First-principles data

Within rev-vdW-DF2, the transition state for diffusion of N into the Si/Ti-terminated C54-TiSi2(131) surface (axes a < b < c, the most weakly bound atom of an adsorbed layer of 5.4 N atoms/nm² (4 per cell), with the others left on the surface, between its most stable site up to 2.15 Å deep and that 2.15 to 4.3 Å deep) is found to have a height of N relative to the top atomic plane of the clean surface of -2.04 Å, a distance between N and the closest Si atom of 1.71 Å, a distance between N and the closest Ti atom of 1.86 Å, a d(N–N) to the nearest other atom of the adlayer of 3.85 Å and a Bader charge of the nitrogen atom of -1.74 e.

Within rev-vdW-DF2, the transition state for diffusion of N into the ferromagnetic Co(0001) surface (the most weakly bound atom of an adsorbed layer of 4.2 N atoms/nm² (2 per cell), with the others left on the surface, between its most stable site on the surface and that up to 2.15 Å deep) is found to have a height of N relative to the top atomic plane of the clean surface of -0.06 Å, a distance between N and the closest Co atom of 1.69 Å, a d(N–N) to the nearest other atom of the adlayer of 3.33 Å, a Bader charge of the nitrogen atom of -0.95 e and a Δm of the slab of -4.5 μ_B.